Calculated properties

Compound  Symmetry  Functional  Remark  Result
Ca2AsI  R-3m  DFT (r2SCAN)  -  r2SCAN electronic dielectric constant 5.67
cubic Ar(100)/tetragonal ZnP2(001) junction  -  r2SCAN+rVV10  -  work of separation 0.152 J/m²; shortest interatomic distance across the interface 3.18 Å; interface dipole potential -0.337 eV
cubic HfO2(111)/hexagonal K3Bi(0001) heterojunction  -  r2SCAN+rVV10 with HSE06 band edges  -  barrier height for holes going from HfO2 to K3Bi -5.10 eV; barrier height for electrons going from K3Bi to HfO2 0.163 eV
P63/mmc Nb2AlC(0001) on P4/mmm NbRu(101), fit 4  -  r2SCAN+rVV10  -  work of separation 4.94 J/m²; shortest interatomic distance across the interface 2.55 Å; contact potential Vc 0.362 eV
C-type Gd2O3(110)/TiO2(100) (P42/mnm) junction  -  r2SCAN+rVV10  -  work of separation 1.16 J/m²; shortest interatomic distance across the interface 1.79 Å; interface dipole potential -2.72 eV
orthorhombic NbB(001)/triclinic Ca2V2O7(001) Schottky contact  -  r2SCAN+rVV10 with HSE06 band edges  this method failed a lab check: a barrier's change between two metals on one substrate  Schottky barrier Φn 0.692 eV; Schottky barrier Φp 3.82 eV
orthorhombic NbB(010)/tetragonal Bi2O2Se(103) Schottky contact  -  r2SCAN+rVV10 with HSE06 band edges  this method failed a lab check: a barrier's change between two metals on one substrate  Schottky barrier Φn -0.612 eV; Schottky barrier Φp 1.56 eV
fcc Pt(111)/ferroelectric orthorhombic HfO2(210) junction  -  r2SCAN+rVV10  -  shortest interatomic distance across the interface 2.01 Å; interface dipole potential 0.657 eV
cubic TiIr3(110)/orthorhombic Sb2S3(100) junction, fit 2  -  r2SCAN+rVV10  -  shortest interatomic distance across the interface 2.33 Å; interface dipole potential -0.635 eV
Ge/Si0.03125Ge0.96875 heterojunction (substrate: Si0.5Ge0.5(001))  -  HSE06 + SOC  -  barrier height for electrons going from Ge to Si0.03125Ge0.96875 0.00703 eV; barrier height for holes going from Ge to Si0.03125Ge0.96875 0.0307 eV; calculated Eg(Ge) 0.681 eV; calculated Eg(Si0.03125Ge0.96875) 0.719 eV
P63/mmc BN(0001) on Pnma ThS2(001)  -  r2SCAN+rVV10 with HSE06 band edges  -  barrier height for holes going from BN to ThS2 -1.68 eV; barrier height for electrons going from ThS2 to BN 2.18 eV
P-6m2 NbN(10-10) on Pbcn MgNb2O6(100), fit 2  -  r2SCAN+rVV10 with HSE06 band edges  this method failed a lab check: a barrier's change between two metals on one substrate  Schottky barrier Φn 3.35 eV; Schottky barrier Φp 1.83 eV
rhombohedral CuGaO2(01-12)/cubic CdS(100) heterojunction  -  r2SCAN+rVV10 with HSE06 band edges  -  barrier height for holes going from CuGaO2 to CdS 0.378 eV; barrier height for electrons going from CdS to CuGaO2 0.708 eV
monolayer HfS2 on Nb(110)  -  r2SCAN+rVV10  the sheet didn't stay whole  rigid work of separation 2.54 J/m²; interfacial spacing 1.98 Å; work function Φ of the contact 4.70 eV; vacuum level shift on adding the 2D layer 0.334 eV
Pm-3m RbAu(110) on P42/mnm SnO2(100)  -  r2SCAN+rVV10  -  work of separation 0.943 J/m²; shortest interatomic distance across the interface 2.78 Å; interface dipole potential -3.26 eV
orthorhombic PtF4(110)/hexagonal InGaO3(0001) junction  -  r2SCAN+rVV10  -  work of separation 1.54 J/m²; shortest interatomic distance across the interface 2.02 Å; interface dipole potential 0.722 eV
I4/mcm CuAl2(211) on I41/amd SrCu2O2(100)  -  r2SCAN+rVV10 with HSE06 band edges  this method failed a lab check: a barrier's change between two metals on one substrate  Schottky barrier Φn 1.52 eV; Schottky barrier Φp 1.57 eV
Fd-3m Si(100) on Fd-3m Ge(110), fit 4  -  r2SCAN+rVV10  -  work of separation 2.40 J/m²; shortest interatomic distance across the interface 2.32 Å; interface dipole potential 0.246 eV
P63/mmc Er(10-11) on F-43m BeSe(110)  -  r2SCAN+rVV10  -  shortest interatomic distance across the interface 2.72 Å; interface dipole potential -0.813 eV
γ′-Cu3Al(021)/hexagonal SrIn2P2(0001) Schottky contact  -  r2SCAN+rVV10 with HSE06 band edges  this method failed a lab check: a barrier's change between two metals on one substrate  Schottky barrier Φn 0.925 eV; Schottky barrier Φp 0.0772 eV
Tl  P63/mmc  DFT (r2SCAN)  -  work of adhesion Wad on Al(111) (r2SCAN) 0.69 J/m²
Fm-3m Ir(100) on I-4 Cu2ZnGeTe4(001)  -  r2SCAN+rVV10 with HSE06 band edges  this method failed a lab check: a barrier's change between two metals on one substrate  Schottky barrier Φn 0.140 eV; Schottky barrier Φp 0.249 eV
orthorhombic CrB(010)/cubic BaF2(111) Schottky contact  -  r2SCAN+rVV10 with HSE06 band edges  this method failed a lab check: a barrier's change between two metals on one substrate  Schottky barrier Φn 2.13 eV; Schottky barrier Φp 6.70 eV
CdTi on an a-ZrO2 substrate  -  DFT (r2SCAN)  a learned potential made the glass  work function Φ of the detached electrode 3.48 eV; unrelaxed work of adhesion 2.27 J/m²